First-principles data

CdCoO₃ (space group Pnma), (102) slab by r²SCAN (remark: perhaps lowered by a distortion) → surface energy γ 0.84 J/m2
YCuSe₂ (space group P3m1), (0001) slab by r²SCAN (remark: may be polar) → surface energy γ 0.53 J/m2
chalcopyrite Ga2AsP (space group I-42d), (110) surface by r²SCAN → surface energy γ 0.81 J/m2
KScTe₂ (space group R3̄m), (101̄1) slab by r2SCAN+rVV10 → surface energy γ 0.50 J/m2
Er₂Pt₉Ga₃ (space group C2/c), (100) slab by r²SCAN → surface energy γ 1.58 J/m2
Al3O3(PO4) (space group C2), (100) surface by r²SCAN → surface energy γ 0.96 J/m2
LiNdCl₄ (space group I4₁/a), (101) slab by r2SCAN+rVV10 → surface energy γ 0.37 J/m2
Sc₃WRu₄ (space group P4/mmm), (110) slab by r²SCAN → surface energy γ 2.43 J/m2
titanium monophosphide (space group P6₃/mmc), (101̄2) slab by r²SCAN → surface energy γ 1.73 J/m2
MgHfZr₄N₆ (space group Cmmm), (001) slab by r²SCAN → surface energy γ 1.52 J/m2
BiGeSe₂I (space group C2/m), (100) slab by r2SCAN+D4 → surface energy γ 0.19 J/m2
cubic Laves phase CuBe₂, (110) slab by r²SCAN → surface energy γ 2.38 J/m2
PtGe₂O₆ (space group Pbcn), (110) slab by r²SCAN → surface energy γ 1.63 J/m2
Zr₂RuPd₂ (space group I4/mmm), (110) slab by r²SCAN → surface energy γ 1.74 J/m2
Cs₂Sc₄O₇ (space group Cmc2₁), (021) slab by r2SCAN+rVV10 → surface energy γ 0.94 J/m2
TaC (space group P63/mmc), (10-11) surface by r²SCAN → surface energy γ 2.48 J/m2; vs experiment: TaC (phase not stated): mean surface energy = 1.29 J/m² (1373 K)
Sc₄SeS₅ (space group C2/m), (201) slab by r²SCAN → surface energy γ 0.49 J/m2
La₂RuIr₃ (space group P3̄m1), (0001) slab by r2SCAN+rVV10 → surface energy γ 1.87 J/m2
ScNbCoAl₃ (space group P6₃mc), (202̄1) slab by r²SCAN → surface energy γ 1.83 J/m2
Ba₆Sc₂Al₃IrO₁₅ (space group P6̄m2), (101̄0) slab by r²SCAN (remark: may be polar) → surface energy γ 1.11 J/m2
Ti2TcPd5 (space group Pmmm), (111) surface by r²SCAN → surface energy γ 2.10 J/m2
MoTeSe (space group P-6m2), (10-15) surface by r2SCAN+rVV10 (remark: may be polar) → surface energy γ 0.89 J/m2
Ag₃Ga₄O₈ (space group R3̄m), (112̄0) slab by r²SCAN → surface energy γ 0.99 J/m2
CaHfTeO₆ (space group Pna2₁), (010) slab by r²SCAN → surface energy γ 1.17 J/m2
WMoB₈ (space group P6̄m2), (101̄2) slab by r²SCAN → surface energy γ 3.33 J/m2
KBaHgS₂F (space group Pmmn), (114) slab by r2SCAN+rVV10 → surface energy γ 0.34 J/m2
La₃InHf₅Se₃S₁₀ (space group C2/m), (001) slab by r²SCAN → surface energy γ 0.09 J/m2
Ba₅Sn₄O₁₃ (space group P4/mmm), (001) slab by r²SCAN → surface energy γ 0.54 J/m2
Ba₂CaB₂N₄ (space group C2/m), (310) slab by r2SCAN+rVV10 (remark: perhaps lowered by a distortion) → surface energy γ 1.09 J/m2
russellite BWO, (131) slab by r²SCAN → surface energy γ 0.61 J/m2
IrPt₃Si₂ (space group Pmn2₁), (001) slab by r²SCAN → surface energy γ 2.08 J/m2
LiPdBi (space group P63/mmc), (10-11) surface by r2SCAN+rVV10 → surface energy γ 0.77 J/m2